Simulation summary

CdMgZnO3 (Cmc21, #36) was studied in PBEsol, where its density equals 5.289 g/cm³, its mean nearest-neighbor separation equals 2.008 Å, its lattice parameter along the a axis equals 3.366 Å, its b equals 17.94 Å, its c equals 5.200 Å and its mean interatomic distance between zinc and its 4 nearest neighbouring atoms equals 1.986 Å. W2VReTe8 (Imm2, #44) was studied in r²SCAN+rVV10, where its density equals 8.795 g/cm³, its mean nearest-neighbor separation equals 2.702 Å, its lattice parameter along the a axis equals 3.533 Å, its b equals 28.33 Å, its c equals 6.133 Å and its mean interatomic distance between tungsten and its 6 nearest neighbouring atoms equals 2.725 Å. B4TeSe3S4 (P1, #1) was studied in HSE06+D3, where its density equals 2.898 g/cm³, its mean nearest-neighbor separation equals 1.865 Å, its lattice parameter along the a axis equals 6.071 Å, its b equals 6.911 Å, its c equals 8.461 Å and its average distance between each Se atom and its closest neighbour equals 1.915 Å. Within r2SCAN, FeCoPt4Ni6 (Immm) is found to have a density of 13.83 g/cm³, a mean nearest-neighbor separation of 2.546 Å, a lattice parameter along the a axis of 3.720 Å, a b of 7.295 Å, a c of 11.04 Å and a mean interatomic distance between platinum and its 12 nearest neighbouring atoms of 2.619 Å. Within r2SCAN, LaB2C6 (P6/mmm, #191) is found to have a density of 3.547 g/cm³, a mean nearest-neighbor separation of 1.622 Å, a lattice parameter along the a axis of 5.206 Å, a c of 4.640 Å, a mean interatomic distance between carbon and its 3 nearest neighbouring atoms of 1.489 Å and a mean interatomic distance between boron and its 3 nearest neighbouring atoms of 1.543 Å. MnPd3Pt2 (C2, #5) was studied in r2SCAN (remark: not the ground state), where its density equals 14.11 g/cm³, its mean nearest-neighbor separation equals 2.755 Å, its lattice parameter along the a axis equals 4.775 Å, its b equals 8.326 Å, its c equals 4.794 Å and its lattice parameter β (conventional cell) equals 109.3 deg. Within r2SCAN, Ca2LaYGa4SiGe3 (Cm) is found to have a density of 5.138 g/cm³, a mean nearest-neighbor separation of 2.659 Å, a lattice parameter along the a axis of 19.62 Å, a b of 4.127 Å, a c of 7.127 Å and a lattice parameter β (conventional cell) of 111.1 deg. Within r2SCAN, Sc10Bi3Sb5Te2 (Amm2, #38) is found to have a density of 6.192 g/cm³, a mean nearest-neighbor separation of 2.939 Å, a lattice parameter along the a axis of 5.926 Å, a b of 5.926 Å, a c of 29.64 Å and a mean interatomic distance between bismuth and its 6 nearest neighbouring atoms of 2.970 Å. Within r2SCAN, Mo4Rh8Co3Ni (Cm, #8) is found to have a density of 11.20 g/cm³, a mean nearest-neighbor separation of 2.616 Å, a lattice parameter along the a axis of 10.72 Å, a b of 8.567 Å, a c of 5.377 Å and a lattice parameter β (conventional cell) of 120.0 deg. Cu2In2Se3S (C2, #5) was studied in r2SCAN, where its density equals 5.484 g/cm³, its mean nearest-neighbor separation equals 2.395 Å, its lattice parameter along the a axis equals 12.88 Å, its b equals 5.729 Å, its c equals 5.734 Å and its lattice parameter β (conventional cell) equals 116.4 deg. Within r2SCAN, CeCoIrB2C (F222) is found to have a density of 9.954 g/cm³, a mean nearest-neighbor separation of 1.910 Å, a mean interatomic distance between iridium and its 4 nearest neighbouring atoms of 2.134 Å and a mean interatomic distance between cobalt and its 4 nearest neighbouring atoms of 2.134 Å. InGaAl6P4As4 (Imm2, #44) was studied in HSE06, where its density equals 3.593 g/cm³, its mean nearest-neighbor separation equals 2.410 Å, its lattice parameter along the a axis equals 7.953 Å, its b equals 7.959 Å, its c equals 11.24 Å and its mean interatomic distance between indium and its 4 nearest neighbouring atoms equals 2.538 Å. MgBeZn2Te4 (Pm, #6) was studied in PBEsol, where its density equals 5.064 g/cm³, its mean nearest-neighbor separation equals 2.557 Å, its lattice parameter along the a axis equals 6.101 Å, its b equals 4.247 Å, its c equals 8.535 Å and its lattice parameter β (conventional cell) equals 90.03 deg. LaY5Sn3N2 (Imm2, #44) was studied in r2SCAN, where its density equals 5.666 g/cm³, its mean nearest-neighbor separation equals 2.564 Å, its lattice parameter along the a axis equals 4.747 Å, its b equals 4.757 Å, its c equals 25.12 Å and its average distance between each La atom and its closest neighbour equals 2.450 Å. Pt3S4 (Pm-3n, #223) was studied in r2SCAN, where its density equals 8.591 g/cm³, its mean nearest-neighbor separation equals 2.301 Å, its lattice parameter along the a axis equals 6.509 Å and its mean interatomic distance between sulfur and its 3 nearest neighbouring atoms equals 2.301 Å. Mo3W3Ir4Ni2 (Imm2) was studied in r2SCAN, where its density equals 16.63 g/cm³, its mean nearest-neighbor separation equals 2.680 Å, its lattice parameter along the a axis equals 2.749 Å, its b equals 26.25 Å, its c equals 4.776 Å and its mean interatomic distance between molybdenum and its 12 nearest neighbouring atoms equals 2.730 Å.